At the r²SCAN + Boltzmann transport level, bare, flat fcc Cu(511) surface (primitive in-plane cell) (remark: this method missed its lab check) shows a 1 - p (0 for a specular surface) of 0.502, a resistivity size-effect coefficient per surface, Δρ × t, thick-film limit, average over current directions of 6.02 μΩ cm nm, a (ρ_film − ρ_0)·t/2 for a thick film with two identical surfaces, j ∥ [01-1] of 4.05 μΩ cm nm, a (ρ_film − ρ_0)·t/2 for a thick film with two identical surfaces, j ∥ [2-5-5] of 7.99 μΩ cm nm, a 1 - p, unrelaxed (0 for a specular surface) of 0.514 and a resistivity increase due to surface scattering times film thickness, per surface, for thick films with specularity set to zero of 11.99 μΩ cm nm.
According to r²SCAN + Boltzmann transport, bcc W(110) surface with one C adatom per surface cell (surface area per cell: 114 Å²) (remark: this method missed its lab check) has a 1 - p (0 for a specular surface) of 0.319, a resistivity size-effect coefficient per surface, Δρ × t, thick-film limit, average over current directions of 4.64 μΩ cm nm, a (ρ_film − ρ_0)·t/2 for a thick film with two identical surfaces, j ∥ [001] of 5.99 μΩ cm nm, a (ρ_film − ρ_0)·t/2 for a thick film with two identical surfaces, j ∥ [1-10] of 3.30 μΩ cm nm, a diffuse scattering cross-section per defect, σ_diff of 31.7 Å² and a Δ(ρd) at 1 defect/nm², relative to the clean surface of 4.60 μΩ cm nm.
At the PBEsol+SOC + Boltzmann transport level, bare, flat fcc Ir(110) surface (surface area per cell: 125 Å²) (remark: the same calculation in r2SCAN missed its lab check) shows a 1 - p (0 for a specular surface) of 0.436, a resistivity size-effect coefficient per surface, Δρ × t, thick-film limit, average over current directions of 3.20 μΩ cm nm, a (ρ_film − ρ_0)·t/2 for a thick film with two identical surfaces, j ∥ [1-10] of 2.36 μΩ cm nm, a (ρ_film − ρ_0)·t/2 for a thick film with two identical surfaces, j ∥ [001] of 4.05 μΩ cm nm, a 1 - p, unrelaxed (0 for a specular surface) of 0.439 and a resistivity increase due to surface scattering times film thickness, per surface, for thick films with specularity set to zero of 7.35 μΩ cm nm.
According to PBEsol + Boltzmann transport, hcp Ru(0001) with 7.9 O atoms per nm², deposited at random and annealed (mean of 2 samples, 101 Å² surface cell) (remark: the same calculation in r2SCAN missed its lab check) has a 1 - p (0 for a specular surface) of 0.796 and a slope of film resistivity versus inverse thickness per surface, thick-film limit of 5.73 μΩ cm nm.
According to r²SCAN + Boltzmann transport, CsCl-type RuAl(110) with one surface Ru vacancy per cell (surface area per cell: 101 Å²) (remark: this method missed its lab check on pure metals) has a 1 - p (0 for a specular surface) of 0.663, a resistivity size-effect coefficient per surface, Δρ × t, thick-film limit, average over current directions of 7.23 μΩ cm nm, a (ρ_film − ρ_0)·t/2 for a thick film with two identical surfaces, j ∥ [001] of 3.27 μΩ cm nm, a (ρ_film − ρ_0)·t/2 for a thick film with two identical surfaces, j ∥ [1-10] of 11.19 μΩ cm nm, a diffuse scattering cross-section per defect, σ_diff of 25.3 Å² and a Δ(ρd) at 1 defect/nm², relative to the clean surface of 2.76 μΩ cm nm.
At the LAK + Boltzmann transport level, fcc Rh(100) with one adsorbed S atom per cell (116 Å² surface cell) (remark: the same calculation in r2SCAN missed its lab check) shows a 1 - p (0 for a specular surface) of 0.604, a slope of film resistivity versus inverse thickness per surface, thick-film limit of 3.98 μΩ cm nm, a diffuse scattering cross-section per defect, σ_diff of 18.9 Å² and a Δ(ρd) at 1 defect/nm², relative to the clean surface of 1.25 μΩ cm nm.
At the PBEsol + Boltzmann transport level, bcc Mo(111) surface with one Cl adatom per surface cell (surface area per cell: 155 Å²) (remark: the same calculation in r2SCAN missed its lab check) shows a 1 - p (0 for a specular surface) of 0.963, a slope of film resistivity versus inverse thickness per surface, thick-film limit of 10.84 μΩ cm nm, a diffuse scattering cross-section per defect, σ_diff of 1.2 Å² and a Δ(ρd) at 1 defect/nm², relative to the clean surface of 0.14 μΩ cm nm.
At the PBEsol + Boltzmann transport level, Si-terminated C54 TiSi2(111) with a flat, clean surface (cut with its top layer 0.28 Å above the next (Si) layer, primitive surface cell, with a the shortest axis and c the longest) (remark: the same calculation in r2SCAN missed its lab check on pure metals) shows a 1 - p (0 for a specular surface) of 0.530, a resistivity size-effect coefficient per surface, Δρ × t, thick-film limit, average over current directions of 12.92 μΩ cm nm, a (ρ_film − ρ_0)·t/2 for a thick film with two identical surfaces, j ∥ [1-10] of 12.48 μΩ cm nm, an added resistivity times thickness per surface of a thick film (current perpendicular to [1-10]) of 13.37 μΩ cm nm, a 1 - p, unrelaxed (0 for a specular surface) of 0.524 and a resistivity increase due to surface scattering times film thickness, per surface, for thick films with specularity set to zero of 24.38 μΩ cm nm.